First-principles data

Crystal; Case; Method; Remark; Result
bare Cu(100); inhibitor layer of (dimethylamino)trimethylsilane (bound by SiMe3(NMe2) → SiC5H14N* + ½ H2), 1.01 nm² cell; r2SCAN+rVV10; this method missed its lab check on layers' densities and losses; reaction energy per newly adsorbed molecule as the surface density rises from 0 to 1 molecules/nm² -0.57 eV
bare Ru(0001) surface; inhibitor layer of acetic acid (bound by AcOH → C2H3O2* + ½ H2), 1.57 nm² cell; RPBE//r2SCAN+rVV10; r2SCAN+rVV10 missed its lab check on layers' densities and losses; "reaction energy per newly adsorbed molecule as the surface density rises from 5.1 to 6.3 molecules/nm² -0.18 eV; reaction energy per newly adsorbed molecule as the surface density rises from 6.3 to 7 molecules/nm² 0.94 eV; reaction energy per newly adsorbed molecule as the surface density rises from 7 to 7.6 molecules/nm² 0.82 eV; reaction energy per newly adsorbed molecule as the surface density rises from 7.6 to 8.3 molecules/nm² 2.90 eV"
a-HfO2 (6.7 OH/nm²); inhibitor layer of HCOOH (bound by HCOOH + OH* → CHO2* + H2O), 1.19 nm² cell; HSE06-D3(BJ)//r2SCAN+rVV10; "r2SCAN+rVV10 missed its lab check on layers' densities and losses; one patch of a glass that a learned potential made"; "reaction energy per newly adsorbed molecule as the surface density rises from 0 to 0.8 molecules/nm² -0.52 eV; reaction energy per newly adsorbed molecule as the surface density rises from 0.8 to 1.7 molecules/nm² -0.47 eV; reaction energy per newly adsorbed molecule as the surface density rises from 1.7 to 2.5 molecules/nm² -0.68 eV; reaction energy per newly adsorbed molecule as the surface density rises from 2.5 to 3.3 molecules/nm² -0.29 eV; reaction energy per newly adsorbed molecule as the surface density rises from 3.3 to 4.2 molecules/nm² -0.75 eV; reaction energy per newly adsorbed molecule as the surface density rises from 4.2 to 5 molecules/nm² -0.20 eV"
bare Mo(110); ordered monolayer of the thiol C11H24OS (R-SH → RS* + ½ H2, R = 11-hydroxyundecyl); rev-vdW-DF2; "not checked against measurements; a small difference, which magnifies errors"; "energy change per molecule added on taking the packing density from 3.58 to 4.09 per nm² (negative if energy is released) -2.6 eV; energy change per molecule added on taking the packing density from 4.09 to 4.77 per nm² (negative if energy is released) -3.3 eV"
bare (100) face of TiN; inhibitor layer of imidazole (bound by imidazole → C3H3N2* + ½ H2), 1.78 nm² cell; rev-vdW-DF2//r2SCAN+rVV10; r2SCAN+rVV10 missed its lab check on layers' densities and losses; "reaction energy per newly adsorbed molecule as the surface density rises from 0 to 0.6 molecules/nm² -1.05 eV; reaction energy per newly adsorbed molecule as the surface density rises from 0.6 to 1.1 molecules/nm² -1.08 eV; reaction energy per newly adsorbed molecule as the surface density rises from 1.1 to 1.7 molecules/nm² -1.09 eV; reaction energy per newly adsorbed molecule as the surface density rises from 1.7 to 2.2 molecules/nm² -0.91 eV; reaction energy per newly adsorbed molecule as the surface density rises from 2.2 to 3.4 molecules/nm² -0.71 eV; reaction energy per newly adsorbed molecule as the surface density rises from 3.4 to 3.9 molecules/nm² -0.77 eV"
a-Si3N4 with 4.3 NH2/nm² and 4.3 NH/nm²; inhibitor layer of HCOOH (bound by HCOOH + NH2* → CHO2* + NH3), 1.16 nm² cell; rev-vdW-DF2//r2SCAN+rVV10; "r2SCAN+rVV10 missed its lab check on layers' densities and losses; one patch of a glass that a learned potential made; the slab has a lower form"; "reaction energy per newly adsorbed molecule as the surface density rises from 0 to 0.9 molecules/nm² -0.67 eV; reaction energy per newly adsorbed molecule as the surface density rises from 0.9 to 1.7 molecules/nm² -0.43 eV; reaction energy per newly adsorbed molecule as the surface density rises from 1.7 to 2.6 molecules/nm² -0.39 eV; reaction energy per newly adsorbed molecule as the surface density rises from 2.6 to 3.4 molecules/nm² -0.31 eV; reaction energy per newly adsorbed molecule as the surface density rises from 3.4 to 4.3 molecules/nm² -0.31 eV"
bare anatase TiO2(101); ordered monolayer of the thiol C10H5F17S (R-SH → RS* + H*, R = 1H,1H,2H,2H-perfluorodecyl, H* on a surface anion); BEEF-vdW on rev-vdW-DF2 geometries; "not checked against measurements; a small difference, which magnifies errors; at one density or more, protons moved, so the layer isn't quite the equation's product"; "energy change per molecule added on taking the packing density from 2.07 to 2.58 per nm² (negative if energy is released) -1.6 eV; energy change per molecule added on taking the packing density from 2.58 to 3.45 per nm² (negative if energy is released) -1.1 eV"
Co native oxide surface model: wurtzite CoO(0001), 5.7 OH/nm², all bridging; inhibitor layer of pyridine (bound by pyridine → pyridine*), 1.40 nm² cell; HSE06-D3(BJ)//r2SCAN+rVV10; "r2SCAN+rVV10 missed its lab check on layers' densities and losses; this layer may not form"; "reaction energy per newly adsorbed molecule as the surface density rises from 0 to 0.7 molecules/nm² -0.88 eV; reaction energy per newly adsorbed molecule as the surface density rises from 0.7 to 1.4 molecules/nm² -1.00 eV; reaction energy per newly adsorbed molecule as the surface density rises from 1.4 to 2.1 molecules/nm² -1.13 eV; reaction energy per newly adsorbed molecule as the surface density rises from 2.1 to 2.8 molecules/nm² -1.34 eV; reaction energy per newly adsorbed molecule as the surface density rises from 2.8 to 3.6 molecules/nm² 0.10 eV"
α-cristobalite SiO2(101) with 4.9 single silanols per nm²; ordered monolayer of the silanetriol C12H28O3Si (O-H* + R-Si(OH)3 → O-Si(OH)2R* + H2O, R = dodecyl); BEEF-vdW on rev-vdW-DF2 geometries; "not checked against measurements; the silanes aren't cross-linked; a small difference, which magnifies errors"; energy change per molecule added on taking the packing density from 2.45 to 4.90 per nm² (negative if energy is released) -0.9 eV
pristine Ta(110); ordered monolayer of the phosphonic acid C6H7O3P (R-PO(OH)2 → RPO3H* + ½ H2, R = phenyl); r2SCAN+rVV10 on rev-vdW-DF2 geometries; "not checked against measurements; a small difference, which magnifies errors; at one density or more, a proton has passed between the heads, so the equation gives their average form"; energy change per molecule added on taking the packing density from 4.35 to 5.21 per nm² (negative if energy is released) -2.6 eV
Si0.5Ge0.5(100)(2×1) at 1 ML H coverage (one H on each dimer atom); inhibitor layer of (dimethylamino)trimethylsilane (bound by SiMe3(NMe2) + H* → SiC3H9* + C2H7N), 1.22 nm² cell; rev-vdW-DF2//r2SCAN+rVV10; "r2SCAN+rVV10 missed its lab check on layers' densities and losses; this layer may not form"; "reaction energy per newly adsorbed molecule as the surface density rises from 0 to 0.8 molecules/nm² -0.14 eV; reaction energy per newly adsorbed molecule as the surface density rises from 0.8 to 1.6 molecules/nm² -0.15 eV; reaction energy per newly adsorbed molecule as the surface density rises from 1.6 to 2.4 molecules/nm² 0.32 eV; reaction energy per newly adsorbed molecule as the surface density rises from 2.4 to 3.3 molecules/nm² 0.49 eV"
clean α-Al2O3(0001) surface; ordered monolayer of the phosphonic acid C11H25O3P (R-PO(OH)2 → RPO3H* + H*, R = undecyl, H* on a surface anion); rev-vdW-DF2; "not checked against measurements; a small difference, which magnifies errors; at one density or more, protons moved, so the layer isn't quite the equation's product; at one density or more, includes a rearrangement of the surface"; "energy change per molecule added on taking the packing density from 2.56 to 3.41 per nm² (negative if energy is released) -2.3 eV; energy change per molecule added on taking the packing density from 3.41 to 5.11 per nm² (negative if energy is released) -3.9 eV"
bare monoclinic WO3(001); ordered monolayer of the carboxylic acid C3H6O2 (R-COOH → RCOO* + H*, R = ethyl, H* on a surface anion); rev-vdW-DF2; "not checked against measurements; a small difference, which magnifies errors; at one density or more, protons moved, so the layer isn't quite the equation's product"; energy change per molecule added on taking the packing density from 1.84 to 3.69 per nm² (negative if energy is released) -1.4 eV
bare W(110) surface; inhibitor layer of phenol (bound by phenol → C6H5O* + ½ H2), 1.48 nm² cell; RPBE//r2SCAN+rVV10; r2SCAN+rVV10 missed its lab check on layers' densities and losses; "reaction energy per newly adsorbed molecule as the surface density rises from 0 to 0.7 molecules/nm² -1.38 eV; reaction energy per newly adsorbed molecule as the surface density rises from 0.7 to 1.3 molecules/nm² -1.36 eV; reaction energy per newly adsorbed molecule as the surface density rises from 1.3 to 2 molecules/nm² -1.25 eV; reaction energy per newly adsorbed molecule as the surface density rises from 2 to 2.7 molecules/nm² 0.15 eV"
clean (111) facet of Cu2O; ordered monolayer of the phosphonic acid C2H7O3P (R-PO(OH)2 → RPO3H* + H*, R = ethyl, H* on a surface anion); r2SCAN+rVV10 on rev-vdW-DF2 geometries; "not checked against measurements; a non-stoichiometric surface may be more stable; a small difference, which magnifies errors; at one density or more, not every molecule is bonded to the surface; at one density or more, protons moved, so the layer isn't quite the equation's product; at one density or more, includes a rearrangement of the surface"; energy change per molecule added on taking the packing density from 3.23 to 4.84 per nm² (negative if energy is released) -1.9 eV
hydroxylated wurtzite ZnO(0001), with 5.6 bridging OH per nm²; inhibitor layer of aniline (bound by aniline + OH* → C6H6N* + H2O), 1.44 nm² cell; HSE06-D3(BJ)//r2SCAN+rVV10; r2SCAN+rVV10 missed its lab check on layers' densities and losses; "reaction energy per newly adsorbed molecule as the surface density rises from 0 to 0.7 molecules/nm² -0.25 eV; reaction energy per newly adsorbed molecule as the surface density rises from 0.7 to 1.4 molecules/nm² -0.27 eV; reaction energy per newly adsorbed molecule as the surface density rises from 1.4 to 2.1 molecules/nm² -0.33 eV; reaction energy per newly adsorbed molecule as the surface density rises from 2.1 to 2.8 molecules/nm² -0.42 eV; reaction energy per newly adsorbed molecule as the surface density rises from 2.8 to 3.5 molecules/nm² 0.19 eV; reaction energy per newly adsorbed molecule as the surface density rises from 3.5 to 4.2 molecules/nm² 0.16 eV"